Simulation summary

Compound  Theory  Energy from the start [eV]
Si: the Si(001) surface with 1 Ge and 3 H added, structure 9bb22a  Ours   (PBEsol)  0.56